First-principles data

Task: estimate the r²SCAN result for CrIrO5 (space group #5).
Answer: bulk modulus 168 GPa